DFT results

Formula	System	Theory	Result
h-boron nitride	missing boron atom complexed with a carbon atom occupying a boron lattice site (v_B–C_B), at the measured lattice, charge -1, spin 1/2, about Cs symmetry	DD-PBE0 on HSE06 geometries	spin population summed over all B atoms 0.01 electrons; spin population summed over all C atoms 0.00 electrons; spin population summed over all N atoms 0.99 electrons
rock-salt magnesia	fluorine atom occupying an oxygen lattice site complexed with a boron atom occupying a magnesium lattice site (F_O–B_Mg), charge -1, spin 1/2, about Cs symmetry	r²SCAN on HSE06 geometries	spin population summed over all B atoms 0.65 electrons; spin population summed over all F atoms 0.01 electrons; spin population summed over all Mg atoms 0.11 electrons; spin population summed over all O atoms 0.23 electrons